DFT results

AlN(0001) with 3/4 ML of F (1 ML = one per top-layer Al atom), surface Al atom (bonded to 3 N and F; 1.8 Å below the adsorbate-free surface's top heavy atom) beside intact adsorbed AlMe2Cl, adsorbed at an areal density of 1.00/nm² by HSE06 ΔSCF on r2SCAN+rVV10 geometries (remark: its lab check passed, but had no case like this; the slab has an unscreened polarization field; the slab's own field lowers the top's lines by roughly 0.55 eV against the substrate's; its calibration, in a metal, may not carry over; at best metastable, as a reacted form is lower; a bond of the surface opens) -> Al 2p3/2 core ionization energy (relative to the vacuum level of the surface with no adsorbate, calibrated using one experimental peak) 80.97 eV
clean amorphous Al2O3 surface, surface Al atom (bonded to 3 O, and to 2 O of the adsorbate; 0.5 Å below the adsorbate-free surface's top heavy atom) beside reacted acetylacetone (enol) (split into C5H7O2 (on Al) and H (on O)), adsorbed at an areal density of 0.90/nm² by PBEsol ΔSCF on r2SCAN+rVV10 geometries (remark: one small patch, and a learned potential made the glass; its calibration, in a metal, may not carry over; other products may be lower) -> Al 2p3/2 core ionization energy (relative to the vacuum level of the surface with no adsorbate, calibrated using one experimental peak) 79.75 eV
bare Al(111) slab, surface Al atom (bonded to 9 Al, and to Si of the adsorbate; level with the adsorbate-free surface's top heavy atom) beside the adsorbed product of the step SiH2Cl* → SiH2* + Cl* (earlier: SiH2Cl2 dissociates at its bond to Cl), adsorbed at an areal density of 0.91/nm² by PBEsol ΔSCF on r2SCAN+rVV10 geometries (remark: its lab check passed, but had no case like this; the product may have lower forms) -> Al 2p3/2 core-level binding energy relative to EF (calibrated against one experimental peak) 72.92 eV, ΔBE(Al 2p3/2) vs. the substrate peak 0.27 eV
bare Ta(110) slab, Al atom (in C2H5Al; bonded to 2 C, and to 3 Ta of the surface) of reacted AlMe2Cl (split into C2H5Al (on Ta), H (on Ta) and Cl (on Ta)), adsorbed at an areal density of 0.81/nm² by PBEsol ΔSCF on r2SCAN+rVV10 geometries (remark: its lab check passed, but had no case like this; its calibration, in a metal, may not carry over; other products may be lower) -> Al 2p3/2 core-level binding energy relative to EF (calibrated against one experimental peak) 72.53 eV
bare Ge(100), with buckled dimers (p(2×2)), Al atom (bonded to O and 2 C, and to Ge of the surface) of intact adsorbed AlMe2(OiPr), coverage 0.78 per nm² by PBEsol ΔSCF on r2SCAN+rVV10 geometries (remark: its lab check passed, but had no case like this; its calibration, in a metal, may not carry over) -> Al 2p3/2 core ionization energy (relative to the vacuum level of the surface with no adsorbate, calibrated using one experimental peak) 77.50 eV
Si0.5Ge0.5(100), with OH on each dimer's Si and H on its Ge, on alternate sides of the row, Al atom (bonded to 3 Cl, and to O of the surface) of intact adsorbed AlCl3, coverage 0.82 per nm² by HSE06 ΔSCF on r2SCAN+rVV10 geometries (remark: its lab check passed, but had no case like this; one random arrangement of the alloy; its calibration, in a metal, may not carry over) -> Al 2p3/2 core ionization energy (relative to the vacuum level of the surface with no adsorbate, calibrated using one experimental peak) 79.90 eV